Simulation summary

According to r2SCAN meta-GGA, Li2BaTa2O7 (space group I4/mmm) (+0.75% uniaxial strain along [110]) has a mean electron effective mass of 0.45 electron masses. At the GGA-PBE level, fluorite-type SrCl2 (space group Fm-3m) (+2% biaxial strain in the (001) plane, other dimensions held) shows a mean electron effective mass of 0.39 electron masses. At the GLLB-SC level, a free-standing 2D crystal of vanadium rhenium sulfide (VReS₄) (isotropic in-plane strain of -2%) (remark: doubtful) shows a mean electron effective mass of 0.55 electron masses. According to GGA-PBEsol, Ce2HfO6 (space group Immm) (remark: doubtful) has a mean electron effective mass of 4.91 electron masses. At the r2SCAN meta-GGA level, CdMg5Te6 (space group C2) (-1% uniaxial strain along [010]) shows a mean electron effective mass of 0.40 electron masses. According to GGA-PBE, GeSi$_{2}$N$_{4}$ (space group Pm) (uniaxial strain ε = -3% along [001]) has a mean electron effective mass of 0.41 electron masses. At the GGA-PBEsol level, YInAl2N4 (space group P2/m) shows a mean electron effective mass of 0.31 electron masses. At the GFN1-xTB (tight binding) level, Ge$_{5}$Si$_{7}$ (space group Cm) (biaxially strained by +1% in the (001) plane, cell otherwise fixed) (remark: doubtful) shows a mean electron effective mass of 0.30 electron masses. According to GGA-PBEsol, ScAlN2 (space group P3m1) (at 20 GPa) has a mean electron effective mass of 0.47 electron masses. According to GFN1-xTB (tight binding), ordered Ge$_{0.2}$Si$_{0.8}$C (space group R3m) has a mean electron effective mass of 0.48 electron masses. According to GGA-PBEsol, AlRbO$_{2}$ (space group Fd$\bar{3}$m) (biaxially strained by +1.6% in the (111) plane, cell otherwise fixed) has a mean electron effective mass of 0.38 electron masses. At the revPBE level, trirutile-type Ta$_{2}$MgO$_{6}$ (pressurized to 8 GPa) shows a mean electron effective mass of 1.28 electron masses. According to r2SCAN meta-GGA, Ti2SiGeO8 (space group Immm) (+1% biaxial strain in the (001) plane) has a mean electron effective mass of 0.73 electron masses. According to DFT-LDA, MnCdSeTe (space group R3m) (uniaxial strain ε = +1% along [0001]) (remark: not the ground state; doubtful: the gap is so narrow that the bands may be inverted) has a mean electron effective mass of 0.68 electron masses. According to DFT-LDA, ordered Ge$_{1.5}$Si$_{1.5}$N$_{4}$ (space group P$\bar{6}$) has a mean electron effective mass of 0.38 electron masses. At the mBJ level, HgCdMg$_{2}$Te$_{4}$ (space group Cm) (biaxially strained by +1.5% in the (001) plane, cell otherwise fixed) shows a mean electron effective mass of 0.19 electron masses. According to GFN1-xTB (tight binding), 2H-WS2 (space group P63/mmc) (remark: doubtful) has a mean electron effective mass of 0.87 electron masses. According to GGA-PBEsol, ordered Ge$_{0.75}$Si$_{0.25}$O$_{2}$ (space group C2) ((001) in-plane biaxial strain of +2%) has a mean electron effective mass of 0.52 electron masses. At the GGA-PBEsol level, geikielite (TiMgO$_{3}$) (space group R$\bar{3}$) (remark: doubtful) shows a mean electron effective mass of 3.34 electron masses. According to GGA-PBEsol, Al3PAs2 (space group P3m1) (on the lattice of Ga3PAs2) has a mean electron effective mass of 0.31 electron masses. At the mBJ level, Hf$_{2}$PbBaO$_{6}$ (space group Cm) shows a mean electron effective mass of 0.87 electron masses. At the PBE+D3 level, Cd$_{2}$CaP$_{2}$ (space group P$\bar{3}$m1) shows a mean electron effective mass of 0.11 electron masses. According to r2SCAN meta-GGA, LiLaHfTiO6 (space group F-43m) (at 10 GPa) has a mean electron effective mass of 0.63 electron masses. At the GGA-PBEsol level, Ti$_{2}$ZrPb$_{3}$O$_{9}$ (space group Pmm2) ((001) in-plane biaxial strain of +1%) (remark: doubtful) shows a mean electron effective mass of 1.07 electron masses. According to rSCAN, Mg$_{2}$GeSiN$_{4}$ (space group Pc) has a mean electron effective mass of 0.32 electron masses. At the GGA-PBEsol level, Sn$_{2}$ZrHfO$_{8}$ (space group P$\bar{4}$m2) shows a mean electron effective mass of 0.46 electron masses. At the GGA-PBE level, Sb$_{4}$GaVO$_{10}$ (space group Cm) ((001) in-plane biaxial strain of -2.4%) (remark: doubtful) shows a mean electron effective mass of 3.59 electron masses. According to GGA-PBE, ZnSiO$_{3}$ (space group R32) (uniaxially strained by +3.6% along [0001], zero transverse strain) has a mean electron effective mass of 0.29 electron masses. According to DFT-LDA, Rb4CrS4 (space group P-43m) has a mean electron effective mass of 1.27 electron masses. According to DFT-LDA, SrC2-II (space group C2/c) (-3% uniaxial strain along [001]) has a mean electron effective mass of 0.48 electron masses. According to MS2, ZrGeSi2O8 (space group C2/m) (at 2 GPa) has a mean electron effective mass of 0.92 electron masses. According to GFN1-xTB (tight binding), SnSi$_{5}$C$_{6}$ (space group P3m1) (uniaxial strain ε = +0.8% along [0001]) has a mean electron effective mass of 0.77 electron masses.